Simulation summary

We ran DFT (LDA) on monoclinic (P21/c) HfO2 with Er on 6.25% of the cation sites and compensating vacancies on 1.56% of the O sites (clamped to the polar phase's (001) plane at -2% biaxial strain, in its own lowest orientation, one quasi-random Hf30Er2O63 cell) (remark: not checked against measurements) and found that its smallest of the three pseudocubic lattice parameters is 4.891 Å, its intermediate pseudo-cubic cell parameter is 5.089 Å and its longest pseudocubic axis is 5.319 Å.